Computed values

Ga7AlTe8 (space group P3m1), on the lattice of Ga7AlSe8 / HSE06+D3(BJ) / theoretical min. direct gap 2.698 eV
xenon (space group Im-3m) / HSE06+D3 / theoretical min. direct gap 7.379 eV / median ħω of optical transitions 11.40 eV; vs experimental value: Xe (solid, Fm-3m): band gap = 9.28 eV (exciton absorption spectrum)
CCl3F3Si (space group C2/m), 3 GPa / HSE12 / theoretical min. direct gap 8.206 eV
potassium thiogallate (space group C2) / r²SCAN0 / theoretical min. direct gap 5.141 eV